Calculated properties

- LuRhH6 [R-3m], in the LaRhH6 lattice: SevenNet-0 (machine-learned potential) softest optical mode frequency at q = 0 (negative if unstable) -403.2 1/cm
- TiNi5 [Cmmm]: PBEsol bulk modulus B 220 GPa
- davemaoite (CaSiO3) [Pm-3m]: rigid-ion Morse (force field) (remark: without LO-TO splitting) highest optical phonon frequency at Γ 829 1/cm
- CsNO3 [Pmmn]: evGW0@r2SCAN calculated band gap 7.88 eV